Computed values

Crystal & Symmetry & Case & Method & Remark & Result \\
\hline
the transition state of the gas-phase ligand exchange RhCl3 + SiH(CH3)3 → RhHCl2 + SiCl(CH3)3 & - & singlet path & ωB97X-D3(BJ) & - & Rh-Cl distance (breaking bond) 2.31 Å; Rh-Cl Mayer bond order (breaking bond) 0.76; Si-H distance (breaking bond) 2.07 Å; Si-H Mayer bond order (breaking bond) 0.15; Rh-H distance (forming bond) 1.49 Å; Rh-H Mayer bond order (forming bond) 0.76 \\
2H-WS2 & P63/mmc & C on S's site next to C on S's site, 2H polytype, at the measured lattice, charge 0, D3h symmetry, local vibrational mode: the 4th highest of 5, shared by the defect's C and C & r²SCAN & - & isotope shift of the harmonic wavenumber (¹³C in place of ¹²C at both of the defect's C) -19.1 cm-1 \\
gas-phase oxidative addition Rh(MeCp) + PH3 → RhH(MeCp)(PH2) & - & - & PBE0-D3(BJ)//ωB97X-D3(BJ) & the same calculation in ωB97M-V missed its lab check on activation energies & transition-state enthalpy at 298 K (relative to the separated reactants, triplet path, step 2 of 2) -133.5 kJ/mol \\
gaseous SbCl4 & - & name: antimony tetrachloride & binary-encounter-Bethe (BEB) theory on G0W0 levels//ωB97X-D3(BJ) & not checked against measurements & total electron-impact ionization cross section at 10 eV 0.0392 Å²; total electron-impact ionization cross section at 12 eV 0.225 Å²; total electron-impact ionization cross section at 15 eV 2.51 Å²; total electron-impact ionization cross section at 20 eV 7.04 Å²; total electron-impact ionization cross section at 30 eV 12.9 Å²; total electron-impact ionization cross section at 50 eV 17.2 Å² \\